First-principles data

BaPb2Sb2 [R3m] by r²SCAN+rVV10 → density 7.13 g/cm³, energy above competing phases 45 meV/atom, cohesive energy 3.36 eV/atom
K2OsO2(OH)4 [I4/mmm] by a symmetry test for polarity (on r²SCAN+rVV10's structure) → ideal switching field 0.0 MV/cm